PBEsol gives the Ti-Ta-Al compound TiTaAl4 (Amm2) an a of 3.973 Å, a lattice parameter b of 3.895 Å and a cell parameter along the c axis of 12.15 Å.